H2F3⁻-induced splitting of SiH2(GeH3)-GeH3 (SiGe model cluster) at its Si–Ge bond under aqueous conditions, 3 further explicit waters, etchant at 1 mol/L, associative path
functional: PBE0-D3(BJ)/SMD//B3LYP-D4
remark: this method missed its lab check; no saddle was found, so a constrained structure stands in for it
G_rel(TS2) at 25 °C (Si–Ge bond rupture, isolated reactants = 0): 97.9 kJ mol⁻¹

V_Pd on the Pd-terminated (10-11) surface of Fe2P-type Pd2Si, ideal cut, lowest-energy termination
functional: r2SCAN
remark: not checked against measurements; the crystal distorts easily, so it may depend on the cell
effective formation energy (stoichiometric bulk reference, 300 °C): 0.29 eV

amorphous InGaZnO4 of low density (4.75 g/cm³), O atom (neighbours Ga at 1.85 Å (which has 3 O), Ga at 1.88 Å (4 O), In at 2.16 Å (5 O); 3.07 Å from the defect) at an O vacancy (charge +1; the missing O was bonded to 1 In and 2 Ga; nearest metals Ga at 1.9 Å, In at 2.2 Å, Ga at 2.6 Å, Zn at 3.2 Å and Zn at 3.3 Å)
functional: LAK on r2SCAN geometries
remark: a learned potential made the glass; this form is never the stable one in HSE06
integrated s spin density within the atom's PAW sphere: 0.007 electrons
p-electron spin moment of the atom within its PAW sphere: 0.045 electrons

unsupported (-111) nanosheet comprising 5 cationic layers of m-HfO2 (P21/c), with 5 H2O taken up on each face per 44 Å² cell
functional: r2SCAN+rVV10
remark: not checked against measurements
E_form from bulk monoclinic P21/c and free molecular H2O at 0 K: -192.5 meV per cation

β-Si3N4(0001) slab with 6.0 NH2 and 6.0 NH surface sites per nm², reaction N-SiH3* + N → N-SiH2* + NH (hydrogen abstraction by a radical; following N-H* + SiH3(NiPr2) → N-SiH3* + HNiPr2; the grafted Si is bonded to one NH of the surface), 1.50 nm² cell
functional: transition-state theory on rev-vdW-DF2//r2SCAN+rVV10
remark: not checked against measurements
base-10 logarithm of the forward reaction rate (s⁻¹ per vacant site) for the gaseous reactant at 1 Torr and 100 °C: 4.8
base-10 logarithm of the forward reaction rate (s⁻¹ per vacant site) for the gaseous reactant at 1 Torr and 200 °C: 4.8
base-10 logarithm of the forward reaction rate (s⁻¹ per vacant site) for the gaseous reactant at 1 Torr and 300 °C: 4.9
base-10 logarithm of the forward reaction rate (s⁻¹ per vacant site) for the gaseous reactant at 1 Torr and 400 °C: 4.9
decadic logarithm of the unimolecular rate constant (s⁻¹) for reaction of the adsorbed complex at 100 °C: 10.7
decadic logarithm of the unimolecular rate constant (s⁻¹) for reaction of the adsorbed complex at 200 °C: 11.0

unimolecular decomposition of gaseous Al(CF3)⁺ to CF3⁺ and atomic aluminum
functional: ωB97M-V//ωB97X-D3(BJ)
remark: not checked against measurements
dissociation energy at 0 K: 3.51 eV

tetragonal vanadium trialuminide (space group I4/mmm), 0.2 at.% excess Al, D022 structure
functional: RPBE + dilute-defect thermodynamics
remark: the same calculation in r2SCAN missed its lab check on diffusion in compounds; a lower path may exist
Ea,eff for Al_i-mediated diffusion along [001] at 300 °C (formation + migration): 5.36 eV
apparent activation energy for diffusion parallel to c by the V interstitial mechanism at 300 °C, formation and migration energies combined: 7.76 eV

the Σ25 (430)[001] symmetric tilt grain boundary in fcc Cu
functional: PBEsol + Landauer transport
remark: the same calculation in r2SCAN missed its lab check
area-normalized resistance: 0.0795 fΩ m²
average electron reflection coefficient: 8.50 %
Landauer G/A: 1.070 ×10¹⁵ S/m²

NH2-covered α-cristobalite SiO2(101) (4.9 groups per 100 Å²), reaction N-H* + Si2Cl6 → N-Si(SiCl3)Cl2* + HCl (first ligand exchange; SiCl3 = trichlorosilyl), 1.63 nm² cell
functional: transition-state theory on rev-vdW-DF2//r2SCAN+rVV10
remark: r2SCAN+rVV10 missed its lab check on barriers; a higher saddle may lie on the way; the products lie above the transition state; the surface is metastable, as it has a lower form
log₁₀ of the rate of crossing the barrier from the gas, per free site, in s⁻¹, at p = 1 Torr and T = 200 °C: 3.4
log₁₀ of the rate of crossing the barrier from the gas, per free site, in s⁻¹, at p = 1 Torr and T = 300 °C: 2.6
log₁₀ of the rate of crossing the barrier from the gas, per free site, in s⁻¹, at p = 1 Torr and T = 400 °C: 2.0
log k (base 10, s⁻¹) referenced to the adsorbed state, T = 100 °C: 9.2
log k (base 10, s⁻¹) referenced to the adsorbed state, T = 200 °C: 10.0
log k (base 10, s⁻¹) referenced to the adsorbed state, T = 300 °C: 10.5

gas-phase reaction Al(iPr)Cl2 → AlHCl2 + propene
functional: transition-state theory on ωB97M(2)//PBE0-D3(BJ)
remark: not checked against measurements
common logarithm of the unimolecular rate coefficient in the high-pressure limit (s⁻¹), 200 °C: -4.7
common logarithm of the unimolecular rate coefficient in the high-pressure limit (s⁻¹), 300 °C: -1.6
common logarithm of the unimolecular rate coefficient in the high-pressure limit (s⁻¹), 400 °C: 0.5

loss of one H atom from adsorbed CH2NH2 to the Ni(111) surface, leaving CHNH2* and H*
functional: harmonic transition-state theory on optB88-vdW//rev-vdW-DF2
remark: the same calculation in rev-vdW-DF2 missed its lab check on barriers
lg(k_fwd/s⁻¹) at 200 °C: 6.9
lg(k_fwd/s⁻¹) at 300 °C: 7.9
lg(k_fwd/s⁻¹) at 400 °C: 8.7
log10 of the reverse reaction rate per site in s⁻¹ at unit coverages and 300 °C: 7.8

BaIn2 (space group Imma), r2SCAN structure, axes a < b < c
functional: r2SCAN
Sharvin conductance per unit area through the (001) plane: 0.106 ×10¹⁵ S/m²
Sharvin conductance per unit area through the (100) plane: 0.148 ×10¹⁵ S/m²
Sharvin conductance per unit area through the (010) plane: 0.0947 ×10¹⁵ S/m²
Sharvin conductance per unit area through the (110) plane: 0.140 ×10¹⁵ S/m²
Sharvin conductance per unit area through the (101) plane: 0.143 ×10¹⁵ S/m²
Sharvin conductance per unit area through the (011) plane: 0.106 ×10¹⁵ S/m²

clean (010)-oriented NiSi surface (Pnma convention, b shorter than a and c), O atom (bonded to S, and to Si of the surface) of intact adsorbed SOCl2, coverage 0.89 per nm²
functional: RPBE ΔSCF on r2SCAN+rVV10 geometries
remark: not checked against measurements; the thin slab distorts; the surface is metastable, as it has a lower form; at best metastable, as a reacted form is lower
O 1s binding energy plus the adsorbate-free surface's work function minus the 1s binding energy of O bonded to S in gaseous SOCl2: -2.39 eV

surface reaction AlH2Cl_ads → AlH2_ads + Cl_ads on CoAl(110), Al/Co termination
functional: harmonic transition-state theory on r2SCAN+rVV10//rev-vdW-DF2
remark: the same calculation in rev-vdW-DF2 missed its lab check on barriers; the slab's lower magnetic state isn't used
lg(k_fwd/s⁻¹) at 200 °C: 0.9
lg(k_fwd/s⁻¹) at 300 °C: 2.8
lg(k_fwd/s⁻¹) at 400 °C: 4.2
log10 of the reverse reaction rate per site in s⁻¹ at unit coverages and 300 °C: 8.5
log10 of the probability of reaction per surface impingement from the gas at 300 °C: 0.0

dissociation of adsorbed Nb(CH3)3Cl2 into Nb(CH3)3Cl* and Cl* on Si-terminated NbSi2(10-12)
functional: rev-vdW-DF2
remark: this method puts whole depositions too far uphill
reaction energy with each species adsorbed separately: -0.61 eV

Si (space group Fd-3m), interstitial Ar at the extrinsic stacking fault on (111), charge 0, relative to its lowest site in the bulk
functional: PBEsol on rescaled r2SCAN geometries (VASP)
remark: not checked against measurements
E_seg (1.3 Å from the fault midplane, coordinated by 1 Si): -0.259 eV
E_seg (3.1 Å from the fault midplane, coordinated by 6 Si): -1.582 eV